Computed values

Calculations on an F atom (bonded to C; one of 3 alike) of intact adsorbed CF3COOH on fluorinated monoclinic HfO2(-111), with 18.3 F per nm² (coverage 0.76 per nm²) with HSE06 ΔSCF on r2SCAN+rVV10 geometries (remark: not checked against measurements; the surface is metastable, as it has a lower form; a bond of the surface opens) yield a core-level F 1s binding-energy shift (relative to F bonded to C in gaseous CF3COOH) of -0.06 eV.